RPBE on r2SCAN geometries gives dissolved Ti in Hf in P63/mmc (remark: the same calculation in r2SCAN missed its lab check on differences between solutes) an equilibrium activation energy of diffusion by vacancies, from its most stable site of 3.16 eV.
PBEsol on r2SCAN geometries predicts that Ir solute in ruthenium metal in P63/mmc (remark: the same calculation in r2SCAN missed its lab check on differences between solutes) has an equilibrium activation energy of diffusion by vacancies, from its most stable site of 5.57 eV.
optB86b-vdW on r2SCAN geometries predicts that Sc solute in rhenium in P63/mmc (remark: the same calculation in r2SCAN missed its lab check on differences between solutes) has an equilibrium activation energy of diffusion by vacancies, from its most stable site of 4.51 eV.
r2SCAN meta-GGA predicts that dissolved Co in Ag in Fm-3m (remark: this method missed its lab check on differences between solutes) has an equilibrium activation energy of diffusion by vacancies, from its most stable site of 1.52 eV.
RPBE on r2SCAN geometries gives V solute in zirconium in P63/mmc (remark: the same calculation in r2SCAN missed its lab check on differences between solutes) an equilibrium activation energy of diffusion by vacancies, from its most stable site of 2.66 eV.
PBEsol on r2SCAN geometries gives Be solute in niobium metal in Im-3m (remark: the same calculation in r2SCAN missed its lab check on differences between solutes) an equilibrium activation energy of diffusion by vacancies, from its most stable site of 3.40 eV.
optB86b-vdW on r2SCAN geometries gives Cd solute in aluminium in Fm-3m (remark: the same calculation in r2SCAN missed its lab check on differences between solutes) an equilibrium activation energy of diffusion by vacancies, from its most stable site of 0.99 eV.
RPBE on r2SCAN geometries predicts that Ca solute in osmium in P63/mmc (remark: the same calculation in r2SCAN missed its lab check on differences between solutes) has an equilibrium activation energy of diffusion by vacancies, from its most stable site of 5.08 eV.